First-principles data

optB88-vdW+U gives Co1 Fe1 La1 P2 (space group I4̄m2, no. 119) a calculated VBM–CBM gap of 0.00 eV.
When unstrained TiSi2 (face-centred orthorhombic, Fddd) is measured, the band gap is 0 eV (a metal, no gap). HSE06 predicts that C54 titanium disilicide (+1.2% [001] uniaxial strain) has a calculated VBM–CBM gap of 0.00 eV.